Simulation summary

cesium rhenium fluoride Cs$_2$ReF$_6$ in P-3m1, #164, (0001)-plane biaxial strain: -1.5%; GGA-PBEsol; computed band gap: 1.6 eV